* AlCu (P4/mmm): DFT-PBEsol density of states within about 0.2 eV of the Fermi energy 0.329 states/eV per atom, mean Fermi speed 9.478 10⁵ m/s
* CoCu (P-6m2): DFT-PBE density of states within about 0.2 eV of the Fermi energy 0.998 states/eV per atom, mean Fermi speed 3.199 10⁵ m/s, near-E_F spin polarization -66.74 %, max. atomic spin moment m_s 1.630 μB
* (0001)-oriented Mg3Au surface (P63/mmc), 12.8 Å film: r2SCAN+rVV10 (remark: doubtful) density of states within about 0.2 eV of the Fermi energy 0.328 states/eV per atom
* Na2Au (I4/mcm): DFT (LDA) (remark: doubtful) density of states within about 0.2 eV of the Fermi energy 0.322 states/eV per atom